{"compound": "α-cristobalite SiO2(101) with 4.9 single silanols per nm²", "system": "C atom (in a molecule with no bond to the surface; bonded to 2 H and 2 C; C-C 1.52 Å) of intact adsorbed butanal, coverage 0.61 per nm²", "method": "r2SCAN ΔSCF on r2SCAN+rVV10 geometries", "remark": "its lab check passed, but had no case like this; at best metastable, as a reacted form is lower", "C 1s binding energy (referenced to the vacuum level of the adsorbate-free surface, calibrated to one measured line) [eV]": 290.77}